First-principles data

The (101) surface of La3Co2B2N3 [I4/mmm] (ending in La over N and La) was studied in r2SCAN, where its vacuum work function equals 1.81 eV.
C10H14CdN4O4 (021) [#2] (N termination above H, from the bulk band edges) was studied in r2SCAN+rVV10, where its E_vac − E_CBM equals 1.78 eV.
Within r2SCAN+rVV10, HInSe2 [#7] is found to have a volume of 24.3 Å³ per atom.
Within r2SCAN, Au2Mg3Sc (011) [#26] (half a plane of Mg termination above Mg, Au and Mg) is found to have a vacuum work function of 3.55 eV.
Within r2SCAN, Cr2GaV3 (100) [#123] (half a plane of V termination above Cr2Ga) is found to have a γ_surf of 2.41 J/m².
Within HSE06, bromine on the selenium site in B6BrCs3H12Se4 [#186] (Wyckoff position 2b at (1/3, 2/3, 0.28)) is found to have a transition level (1+/1-) above Ev of 2.18 eV and a transition level (1+/1-) below Ec of 3.44 eV.
Within r2SCAN+rVV10, F2O6P2Ti [#147] is found to have a volume of 12.8 Å³ per atom.
Germanium substituting for phosphorus in Ag2P3 [#12] (4i site at (0.32, 0, 0.03), under the growth conditions most favorable for the defect) was studied in r2SCAN with HSE06 band edges, where its formation energy at the VBM for charge state 0 equals 1.14 eV and its formation energy at the VBM for charge state -1 equals 1.17 eV.
The (110) surface of BaVOF4 [Fdd2] (ending in OF over F, from the bulk band edges) was studied in HSE06, where its E_vac − E_CBM equals 3.31 eV.
Within r2SCAN+rVV10 with HSE06 band edges, magnesium substituting for aluminum in AgAlSeTe [#24] (growth conditions giving the lowest defect formation energy) is found to have a formation energy at the VBM for charge state 0 of 1.59 eV and a formation energy at the VBM for charge state -1 of 1.69 eV.
AlFe2Ge (001) [#123] (half a plane of Fe termination above AlGe) was studied in r2SCAN, where its μ_loc (topmost Fe atoms) equals 2.67 Bohr magnetons.
Tin substituting for indium in BaIn2O4 [#11] (2e (0.84, 0.25, 0.89), under optimal growth conditions for forming this defect) was studied in r2SCAN with HSE06 band edges, where its energy of defect formation with the Fermi level at the gap centre equals -0.57 eV.
Within r2SCAN with HSE06 band edges, Cl on O's site in Zr5Ti7O24 [Pc] (site 2a at 0.28 0.18 0.07, in the growth that favours it most) (remark: further charges may be stable) is found to have a formation energy at the VBM for charge state +1 of -1.41 eV.
Within r2SCAN+rVV10, the (10-10) surface of Y3As2Te [P-3m1] (ending in Y (out of YAs) over As (out of YAs) and YTe) is found to have a surface relaxation Δz of the outer Y atoms (relative to the slab center, outward positive) of -0.36 Å.
Within r2SCAN+rVV10 with HSE06 band edges, a silver vacancy in stannite Ag2CdGeSe4 [#121] (growth conditions giving the lowest defect formation energy) is found to have an energy of defect formation with the Fermi level at the gap centre of 0.11 eV.
Sb2Sc3Te (001) [#71] (half a plane of ScTe termination above Sb) was studied in r2SCAN+rVV10, where its γ_surf equals 0.91 J/m².